crystal & space group & functional & shear modulus G [GPa] & Young's modulus (Y) [GPa] \\
\hline
Pd48SiP15 & Cm, No. 8 & r2SCAN & 31 & 88 \\
MgCu2O4 & I41/amd, No. 141 & r2SCAN+U & 28 & 77 \\
In16MoTi47 & Cm, No. 8 & r2SCAN & 44 & 115 \\
IrCdSr2O6 & P21/c, No. 14 & r2SCAN & 49 & 130 \\
ZnCdSi2P4 & I-4, No. 82 & r2SCAN+rVV10 & 50 & 126 \\
GaCoZr & P-62m, No. 189 & r2SCAN & 73 & 186 \\
Bi2InO4F & P2/m & r2SCAN & 23 & 65 \\
Bi3Sr5O12 & P-1, No. 2 & r2SCAN & 54 & 140 \\